First-principles data

formula; case; theory; remark; result
gaseous B(CO)⁺; singlet, cation of: carbonylboron; ωB97X-D3(BJ); -; B-C distance 2.138 Å
prereaction complex for the ligand exchange Ti(CH₃)Cl₃(g) + BH₃(g) → TiHCl₃(g) + BH₂CH₃(g); singlet; ωB97X-D3(BJ); -; "B-C distance (bond that the reaction forms) 3.14 Å; B-C Mayer bond order (bond that the reaction forms) 0.00"
gaseous BMe2(SMe); -; PBE0-D3(BJ); -; "B-C distance (centre to ligand) 1.568 Å; B-S distance (centre to ligand) 1.787 Å; intrinsic atomic orbital charge on the central B 0.17 e; Bader charge on the central B 1.92 e"
gaseous BMe(OMe)2⁺; doublet, cation of: dimethoxy(methyl)borane; ωB97X-D3(BJ); -; "B-C distance (center to ligand) 1.552 Å; shortest B-O distance (center to ligand) 1.314 Å; longest B-O distance (center to ligand) 1.499 Å; smallest C-B-O angle 113 degrees; largest C-B-O angle 136 degrees; O-B-O angle 110 degrees"
gaseous BMe2(NCO); -; PBE0-D3(BJ); -; "B-C distance (centre to ligand) 1.563 Å; B-N distance (centre to ligand) 1.431 Å; intrinsic atomic orbital charge on the central B 0.45 e; Bader charge on the central B 2.10 e"
gaseous B(CF3)Cl2⁻; doublet, anion of: dichloro(trifluoromethyl)borane; ωB97X-D3(BJ); -; "B-C distance 1.607 Å; B-Cl distance (center to ligand) 1.834 Å; C-B-Cl angle 113 degrees; Cl-B-Cl angle 114 degrees"
saddle point for the gas-phase B(CH₃)₃ + AlCl₃ → BCl(CH₃)₂ + Al(CH₃)Cl₂ ligand-exchange reaction; singlet path; ωB97X-D3(BJ); -; "B-C distance (breaking bond) 2.36 Å; B-C Mayer bond order (breaking bond) 0.25; Al-Cl distance (breaking bond) 2.30 Å; Al-Cl Mayer bond order (breaking bond) 0.59; B-Cl distance (forming bond) 1.92 Å; B-Cl Mayer bond order (forming bond) 0.82"
gaseous BMe2Cl; name: chlorodimethylborane; ωB97X-D3(BJ); -; "B-C distance (center to ligand) 1.564 Å; B-Cl distance 1.774 Å; C-B-C angle 124 degrees; C-B-Cl angle 118 degrees"
gaseous BMe3(PH3); -; PBE0-D3(BJ); -; "B-C distance (centre to ligand) 1.618 Å; B-P distance (centre to ligand) 2.006 Å; intrinsic atomic orbital charge on the central B 0.01 e; Bader charge on the central B 1.82 e"
gaseous BMeCl2; name: dichloro(methyl)borane; ωB97X-D3(BJ); -; "B-C distance 1.557 Å; B-Cl distance (center to ligand) 1.753 Å; C-B-Cl angle 121 degrees; Cl-B-Cl angle 117 degrees"
gaseous BMe2(NCO)⁻; doublet, anion of: (isocyanato)dimethylborane; ωB97X-D3(BJ); the ion is at best metastable; "B-C distance (center to ligand) 1.611 Å; B-N distance 1.383 Å; C-B-C angle 117 degrees; smallest C-B-N angle 120 degrees; largest C-B-N angle 123 degrees"
gaseous BMe3(AsH3); -; PBE0-D3(BJ); -; "B-C distance (centre to ligand) 1.568 Å; B-As distance (centre to ligand) 3.572 Å; intrinsic atomic orbital charge on the central B 0.39 e; Bader charge on the central B 2.01 e"
gaseous BMe2Cl⁻; doublet, anion of: chlorodimethylborane; ωB97X-D3(BJ); the ion is at best metastable; "B-C distance (center to ligand) 1.601 Å; B-Cl distance 1.907 Å; C-B-C angle 118 degrees; C-B-Cl angle 111 degrees"
gaseous BMe2(NH3)⁺; singlet, cation of: amminedimethylboron; ωB97X-D3(BJ); -; "B-C distance (center to ligand) 1.542 Å; B-N distance 1.590 Å; C-B-C angle 130 degrees; C-B-N angle 115 degrees"
intermediate in the gas-phase formation of AlH(CH₃)₂ and BH₂CH₃ from Al(CH₃)₃ and BH₃ via ligand exchange; singlet, with both the old and the new bonds; ωB97X-D3(BJ); -; "B-C distance (bond that the reaction forms) 1.69 Å; B-C Mayer bond order (bond that the reaction forms) 0.83"
gaseous BMe(NH2); name: amido(methyl)boron; ωB97X-D3(BJ); -; "B-C distance 1.567 Å; B-N distance 1.386 Å; C-B-N angle 127 degrees"
metathesis reaction BBr₃ + Zn(C₂H₅)₂ → BBr₂CH₂CH₃ + Zn(C₂H₅)Br in the gas phase; -; ωB97X-D3(BJ); -; "B-C distance (new bond in the first product) 1.56 Å; B-C Mayer bond order (new bond in the first product) 1.17; Hirshfeld charge on the B in the first product 0.14 e; Zn-Br distance (new bond in the second product) 2.24 Å; Zn-Br Mayer bond order (new bond in the second product) 1.04; Hirshfeld charge on the Zn in the second product 0.48 e"
gaseous BMe2(NCO)⁺; doublet, cation of: (isocyanato)dimethylborane; ωB97X-D3(BJ); -; "B-C distance (center to ligand) 1.648 Å; B-N distance 1.344 Å; C-B-C angle 107 degrees; smallest C-B-N angle 126 degrees; largest C-B-N angle 127 degrees"
an intermediate of the gas-phase ligand exchange Ni(CH2CHCH2)Cp + BH3 → NiHCp + BH2CH2CHCH2; singlet, with both the old and the new bonds; ωB97X-D3(BJ); -; "B-C distance (bond that the reaction forms) 1.63 Å; B-C Mayer bond order (bond that the reaction forms) 0.99"
gaseous BMe(OEt)⁺; singlet, cation of: ethoxo(methyl)boron; ωB97X-D3(BJ); -; "B-C distance (center to ligand) 1.509 Å; B-O distance 1.221 Å; C-B-O angle 179 degrees"
the transition state of the gas-phase ligand exchange B(CH3)3 + SiH2Cl2 → BCl(CH3)2 + SiH2ClCH3; singlet path; ωB97X-D3(BJ); -; "B-C distance (breaking bond) 1.72 Å; B-C Mayer bond order (breaking bond) 0.82; Si-Cl distance (breaking bond) 2.33 Å; Si-Cl Mayer bond order (breaking bond) 0.59; B-Cl distance (forming bond) 2.02 Å; B-Cl Mayer bond order (forming bond) 0.73"
gaseous BMeI⁺; singlet, cation of: iodo(methyl)boron; ωB97X-D3(BJ); -; "B-C distance 1.488 Å; B-I distance 1.959 Å; C-B-I angle 180 degrees"
the gas-phase ligand exchange BCl3 + Zn(C2H5)2 → BCl2CH2CH3 + Zn(C2H5)Cl; -; ωB97X-D3(BJ); -; "B-C distance (new bond in the first product) 1.56 Å; B-C Mayer bond order (new bond in the first product) 1.15; Hirshfeld charge on the B in the first product 0.18 e; Zn-Cl distance (new bond in the second product) 2.11 Å; Zn-Cl Mayer bond order (new bond in the second product) 1.02; Hirshfeld charge on the Zn in the second product 0.50 e"